formula & symmetry & case & method & result \\
\hline
β-WB & Cmcm, no. 63 & +1% strain along [001], no Poisson relaxation & r2SCAN & lowest optical phonon at the zone centre (negative if imaginary) 156.0 cm⁻¹ \\
NiRh$_2$InC & P4/mmm, no. 123 & - & HISS & volume 12.6 Å³ per atom \\